Calculated properties

GaCm3Br3 (Pm-3m) / r²SCAN+rVV10 / formation energy -1.31 eV per atom